First-principles data

nickeline (NiAs) (space group P63/mmc), at 7.5 GPa by PBEsol -> lowest zone-center optical phonon frequency (negative if imaginary) 134.6 1/cm